Q: What does optB88-vdW give for GeMoTe3 (space group R-3)?
A: The calculated band gap is 0.00 eV.